Computed values

When the gas-phase reaction Al(CH3CH(CH2)CH3)2(CH3) → Al(CH3CH(CH2)CH3)(CH3)2 + CH3CHCH2 is calculated with CCSD(T)//PBE0-D3(BJ) (remark: not checked against measurements), the reaction enthalpy at 298 K is 76.3 kJ/mol.

We ran r2SCAN+rVV10 on HBr/TiO<sub>2</sub>(110) (rutile, 0.9 molecules nm⁻² adsorbed on the clean surface) (1.15 nm² surface cell) (remark: from a provisional projection; sensitive to the slab's thickness) and found that its mean ICOHP of the intact back bonds to Ti before the modification (surface O bonded to 1 H of the added atoms) is -6.06 eV and its mean ICOHP of the intact back bonds to Ti after the modification (surface O bonded to 1 H of the added atoms) is -3.65 eV.

We ran rev-vdW-DF2 on Ti(N(CH3)2)(NH2)Cp adsorbed on N/Ti-terminated TiN(100) and found that its shortest bond from adsorbate Ti to surface N is 2.02 Å, its shortest bond from adsorbate Ti to surface Ti is 2.90 Å, its shortest bond from adsorbate N to surface Ti is 2.14 Å, its longest Ti-N bond length within the adsorbate is 2.12 Å, its C-N bond length within the adsorbate is 1.47 Å and its longest Ti-C bond length within the adsorbate is 2.43 Å.

We ran HSE06 on interstitial hydrogen in amorphous indium gallium oxide (In:Ga = 1:1) (32 sampled electron trap sites, E<sub>F</sub> at the CBM) (remark: a learned potential made the glass) and found that its share of sites whose stable charge is +1 is 100 %.